Simulation summary

Cu₉Mg₂Y in P6₃/mmc, geometry optimized at the r²SCAN level by PBEsol + Boltzmann transport with a constant mean free path (remark: the same calculation in r2SCAN missed its lab check; so anisotropic that a polycrystal's value can lie far from the mean) -> apparent carrier density from the size of the mean Hall coefficient at 295 K 7.43 ×10²² cm⁻³, Hall mobility at 295 K per nm of mean free path 0.634 cm²/(V s)